First-principles data

Ca₆NiAs₂ in P-62m, V_{Ca}⁰ defect (11-fold site), 27-atom supercell, referenced to the pure elements
functional: MACE-MPA-0 (machine-learned potential)
defect formation energy: 0.94 eV